Simulation summary

TPSS run on Al6Rh3Ni (Amm2) (remark: doubtful: it includes the strain energy of another functional's geometry) finished: enthalpy of mixing ΔH_mix from the I4/mmm end members Ni2Al3 and Rh2Al3 = 7.401 meV atom⁻¹